[DFT-PBEsol] InGa5As3Sb3 (P3m1): Voigt–Reuss–Hill shear modulus = 32.41 GPa, aggregate Young's modulus Y (VRH) = 81.63 GPa, C11 = 105.5 GPa, C12 = 34.71 GPa, C13 = 28.51 GPa, C33 = 114.7 GPa
[PET-OMAD-S (machine-learned potential)] MoPtZn (P4mm) (remark: without LO-TO splitting): ω_max(Γ) = 240 cm^-1